Q: What does PBE give for vacancy-ordered double perovskite Cl6Cs2Pd?
A: The lowest optical phonon at the zone centre (negative if imaginary) is 44.07 cm⁻¹, the mean electronic relative permittivity is 3.130, the long-wavelength refractive index (mean over directions) is 1.769 and the birefringence (extraordinary less ordinary index) is 0.000.

Task: estimate the LDA result for Al3As2P (Imm2, No. 44).
Answer: volume 22 Å³ per atom